DFT results

DFT-r2SCAN predicts that fluorite-type Al2Cu(110) (film 16.4 angstroms in thickness) has a surface energy of 1.45 J/m2. PET-MAD-S 1.6 (machine-learned potential) predicts that neutral antisite S on the Se sublattice in Zn2SeS [P-4m2, tetragonal] (32-site supercell, all Δμ = 0 relative to the elemental phases) has a defect formation energy of -0.31 eV.